Simulation summary

vacancy on the Si site near the interface of HfO2/SiO2 on Si0.75Ge0.25(001) pseudomorphic to Si, interface 4, lower (001) surface of Si0.75Ge0.25 adjoining SiO2: site 3.1 Å within Si0.75Ge0.25, bonded to 2 Ge + 2 Si
functional: hybrid DFT (HSE06)
remark: one site in one model; one charge is only metastable; a nearby site is lower; a lower state of another sort isn't counted; not converged with the cell's size; this method missed its lab check
transition level above valence band of Si0.75Ge0.25 (+1/0): -0.03 eV
transition level below conduction band of Si0.75Ge0.25 (+1/0): 0.95 eV
transition level above valence band of amorphous HfO2 (+1/0): 3.46 eV
transition level below conduction band of amorphous HfO2 (+1/0): 2.10 eV
transition level above valence band of amorphous SiO2 (+1/0): 4.03 eV
transition level below conduction band of amorphous SiO2 (+1/0): 3.45 eV

C on Si's site with added H near the interface of SiO2 on Si0.75Ge0.25(001) strained to Si, 3.5 Å deep in Si0.75Ge0.25, measured from interface 1
functional: hybrid DFT (HSE06)
remark: one site in one model; this method missed its lab check
transition level above valence band of Si0.75Ge0.25 (0/-1): 0.63 eV

near-interface V_Si in the pseudomorphic Si/Si0.75Ge0.25(001) heterostructure, in the Si0.75Ge0.25, 7.6 Å away from interface 1, site bonded to 1 germanium and 3 silicon atoms
functional: DFT (r2SCAN)
remark: one site in one model; the same calculation in HSE06 missed its lab check
transition level above valence band of Si0.75Ge0.25 (-1/-2): 0.63 eV